Formula; Space group; System; Functional; Remark; Result; experiment
ZrGeSi2O8; #5; -1.5% biaxial strain in the (100) plane; PBEsol; doubtful; hole effective mass (harmonic mean over directions) 3.142 m0; -
hexagonal InGaO3; #194; -; HSE06+D3(BJ); -; theoretical Eg 3.24 eV; InGaO3 (β-Ga2O3 type, C2/m): band gap = 3.3 eV (approximate)